Calculated properties

CdHg3Se2S2 (Cmm2) | PET-MAD-S 1.6 (machine-learned potential) | V/N 27.7 Å³/atom
Ti2TeSe6 (C2/m), sheet, 2 layers | HSE12 | electron affinity χ 4.85 eV
Ga4Al5InP4Sb6 (Cm) | r²SCAN | orientationally averaged effective hole mass (harmonic average) 0.208 m₀ | enthalpy of mixing ΔH_mix from the R3m end members Ga₂Al₃P₂Sb₃ and Ga₂In₃P₂Sb₃ 8.078 meV atom⁻¹
ZrCuSn (P31m), neutral Sn-on-Zr antisite, 27-atom cell | r²SCAN | average outward relaxation of the first-neighbor shell around the defect 0.017 angstrom | displacement d_max of the most displaced host atom 0.413 angstrom
Ni₃Sb (100) (I4/mmm), film 5.5 angstroms in thickness | HISS | computed band gap Eg 0.00 eV
Ba₂Pd₆SnP (R3̄m), neutral missing Ba atom, 30 atoms per supercell, pure elements as reference | r²SCAN | E_f 3.65 eV
MnFe₂Co₂ (Fmmm) | r²SCAN | V/N 12.0 Å³/atom
Cs₂TaBr₆ (110) (Fm3̄m), film 3.8 angstroms in thickness | rev-vdW-DF2 | average DOS within approximately ±0.2 eV of the Fermi level 1.575 states/eV per atom
α-CaF₂, substitutional Gd on the Ca site, 1 out of 8 | GGA-PBEsol | substitution energy E_sub 2.01 eV
La₃GeSe₂ (Immm), neutral missing La atom (site 2 of 2), 30-atom supercell | rev-vdW-DF2 | average DOS within approximately ±0.4 eV of the Fermi level 0.317 states/eV per atom
InGa5Te3Se3 (Cm), sheet, 1 layer | HSE06+D3 | cleaving energy 0.19 J/m^2
α-TiAu, substitutional Bi on the Au site, Bi doping level: 6.25% | r²SCAN | average DOS within approximately ±0.4 eV of the Fermi level 0.537 states/eV per atom